| Compound | Case | Functional | Remark | Result |
|---|---|---|---|---|
| uncovered (100) face of copper | surface Cu atom (bonded to 8 Cu, and to O of the adsorbate; 0.1 Å above the adsorbate-free surface's top heavy atom) beside intact adsorbed N2O, at a coverage of 0.99/nm² | RPBE ΔSCF on r2SCAN+rVV10 geometries | at best metastable, as a reacted form is lower | E_B(Cu 2p3/2) (E_F = 0, calibrated to one experimental line) 932.32 eV; ΔBE(Cu 2p3/2) vs. the substrate peak -0.49 eV |
| reaction CoCp(CO)* → Co(CO)* + (Cp)* on Co/Si-terminated CoSi2(110) | - | r2SCAN+rVV10//rev-vdW-DF2 | the same calculation in rev-vdW-DF2 missed its lab check; the path may rise further; only an estimate, as no saddle converged | reaction barrier measured from the adsorbed reactant 1.85 eV |
| α-quartz SiO2(0001) with a geminal silanol density of 9.7 nm⁻² | C atom (in C4H12N, which has no bond to the surface; bonded to 2 H, N and C; one of 2 alike) of reacted HNEt2 (turned into C4H12N (with H from the slab, with no bond to the surface)), at a coverage of 0.70/nm² | r2SCAN on r2SCAN+rVV10 geometries | other products may be lower | ground-state QTAIM charge of C 0.29 e; net Bader charge of the core-ionized carbon atom, core-hole charge included -0.78 e; Bader electrons gained by the adsorbate upon core-hole creation (overestimates the charge transfer) 0.08 |
| zircon-type hafnium silicate | substitutional Ti impurity at the Hf site paired with a missing O atom (TiHf–VO), +1 charge state, S = 1/2, symmetry close to Cs | hybrid DFT (HSE06) | - | total spin population on the Hf atoms 0.01 electrons; total spin population on the O atoms 0.07 electrons; total spin population on the Si atoms 0.00 electrons; total spin population on the Ti atoms 0.92 electrons |